Crystal, Symmetry, Theory, Result
tetragonal ordered LaFeGe₀.₅Si₀.₅, P4mm, DFT (r2SCAN), net moment 0.00 μB per atom
AgAuSb4, P2/m, r2SCAN+rVV10, "electrons per atom (filled shells, Sb 5p) 3.3; band centre from the Fermi level (filled shells, Sb 5p) -3.20 eV"